crystal  system  theory  energy relative to the unstrained cell [meV/atom]  mean in-plane stress, positive in tension [GPa]
δ′-Ti2N  (001) plane strained biaxially by -0.75%  PET-MAD-S 1.6 (machine-learned potential)  1.812  -3.127